Simulation summary

Formula  Symmetry  Theory  Imaginary dielectric function ε2 (interband only) at 0.5 eV  Imaginary dielectric function ε2 (interband only) at 0.75 eV  Imaginary dielectric function ε2 (interband only) at 1 eV  Imaginary dielectric function ε2 (interband only) at 1.25 eV  Imaginary dielectric function ε2 (interband only) at 1.5 eV  Imaginary dielectric function ε2 (interband only) at 2 eV
MoFeSi  F-43m  DFT (r2SCAN)  0.03  2.8  8.4  12  20  45